Calculated properties

Task: estimate the DFT-HSE06 result for AgLaSb (space group P63/mmc, hexagonal).
Answer: bulk modulus 64 GPa

Q: What does SevenNet-0+D3(BJ) (machine-learned potential) give for GaN8ScY6 (space group P3m1, trigonal)?
A: The bulk modulus is 138 GPa.

Task: estimate the PET-OMAD-S+D3(BJ) (machine-learned potential) result for Al4InN12Sc6Y (space group Cm, monoclinic).
Answer: bulk modulus 156 GPa

Q: What does WC give for Pt3Ru (space group Pm-3m, cubic)?
A: The bulk modulus is 306 GPa.

Q: What does DFT-PBEsol give for F6In2Sn (space group Fm-3m, cubic)?
A: The bulk modulus is 20 GPa.

Q: What does SevenNet-0 (machine-learned potential) give for CuF6Mg (space group C2/m, monoclinic) (remark: doubtful: it relaxed to a cell whose proportions differ from the given one's by over 8%)?
A: The bulk modulus is 24 GPa.

Task: estimate the DFT-r2SCAN result for Hf2Mn3Mo (space group R-3m, rhombohedral) (remark: doubtful).
Answer: bulk modulus 150 GPa

Q: What does DFT-PBEsol give for Cd4SeTe4Zn (space group Cm, monoclinic)?
A: The bulk modulus is 45 GPa.

Q: What does DFT-PBEsol give for RhTi2V3 (space group R-3m, rhombohedral) (at the lattice parameters of Hf2V3Rh)?
A: The bulk modulus is 130 GPa.

Q: What does DFT-PBEsol give for Hf5MoRu4 (space group P4/mmm)?
A: The bulk modulus is 204 GPa.

Task: estimate the MACE-MPA-0 (machine-learned potential) result for Cu2In2SbSn (space group R3m, rhombohedral) (at the lattice parameters of Au2In2SnSb).
Answer: bulk modulus 30 GPa

Q: What does SevenNet-l3i5 (machine-learned potential) give for Co3MoSi2 (space group P4/mmm, tetragonal)?
A: The bulk modulus is 325 GPa.